According to rev-vdW-DF2, SiMe3(NEt2) adsorbed on bare Co(0001) (coverage 0.68 per nm², intact) (remark: the same calculation in r2SCAN+rVV10 missed its lab check; at best metastable, as a reacted form is lower in r2SCAN+rVV10) has an adsorption energy (negative if bound) of -0.81 eV.
According to rev-vdW-DF2//r²SCAN+rVV10, Pt(MeCp)Me3 adsorbed on bare Si(100), with buckled dimers (p(2×2)) (molecular adsorption, coverage 0.85 nm⁻²) (remark: the same calculation in r2SCAN+rVV10 missed its lab check; partly dissociated, with a bond stretched by over 18%; at best metastable, as a reacted form is lower in r2SCAN+rVV10) has an adsorption energy (negative if bound) of -1.61 eV.
According to RPBE-D3//r²SCAN+rVV10, Y(EtCp)3 adsorbed on α-cristobalite SiO2(101) with 4.9 single silanols per nm² (coverage 0.61 per nm², intact) (remark: the same calculation in r2SCAN+rVV10 missed its lab check) has an adsorption energy (negative if bound) of -1.03 eV.
At the r²SCAN+rVV10 level, AlMe2(OiPr) adsorbed on hydroxylated monoclinic HfO2(-111), with 2.3 terminal OH and 2.3 bridging OH per nm² (molecular adsorption, coverage 0.76 nm⁻²) (remark: not checked against measurements; counts from the monomer, though the vapour can be largely dimers) shows an adsorption energy (negative if bound) of -3.25 eV.
According to r²SCAN+rVV10//rev-vdW-DF2, MoO2(acac)2 adsorbed on Mo(110) precovered with 9.1 H per nm² (1.75 nm² cell, acac: acetylacetonate) (remark: the same calculation in rev-vdW-DF2 missed its lab check on clean surfaces) has an adsorption energy (negative if bound) of -6.24 eV.
At the ωB97M-V//r²SCAN+rVV10 level, WCl5 on clean anatase TiO2(101) (molecular adsorption, coverage 0.86 nm⁻²) (remark: not checked against measurements) shows an adsorption energy (negative if bound) of -2.32 eV.
At the optB88-vdW//rev-vdW-DF2 level, MoOI3 adsorbed on Si-terminated Mo3Si(110) (remark: the same calculation in rev-vdW-DF2 missed its lab check) shows an adsorption energy (negative if bound) of -4.12 eV and a formation energy (against Mo(s), HI(g), H2O(g) and H2(g)) of -5.19 eV.
At the rev-vdW-DF2 level, GaEt3 adsorbed on bare TiN(100) (molecular adsorption, coverage 0.86 nm⁻²) (remark: the same calculation in r2SCAN+rVV10 missed its lab check) shows an adsorption energy (negative if bound) of -1.38 eV.
According to RPBE-D3//r²SCAN+rVV10, SiMe3(NMe2) adsorbed on hydroxylated monoclinic ZrO2(-111), with 4.5 bridging OH per nm² (molecular adsorption, coverage 0.75 nm⁻²) (remark: not checked against measurements; a bond of the surface opens) has an adsorption energy (negative if bound) of -0.98 eV.
According to r²SCAN+rVV10, HfCp(NMe2)3 adsorbed on bare Pt(111) (molecular adsorption, coverage 0.94 nm⁻²) (remark: this method missed its lab check) has an adsorption energy (negative if bound) of -3.34 eV.
At the rev-vdW-DF2 level, BuSH adsorbed on bare Cu(111) (coverage 1.14 per nm², intact) (remark: the same calculation in r2SCAN+rVV10 missed its lab check) shows an adsorption energy (negative if bound) of -0.93 eV.
According to rev-vdW-DF2//r²SCAN+rVV10, SiHMe3 adsorbed on fluorinated α-Al2O3(0001), with 15.3 bridging F per nm² (molecular adsorption, coverage 0.73 nm⁻²) (remark: not checked against measurements) has an adsorption energy (negative if bound) of -0.25 eV.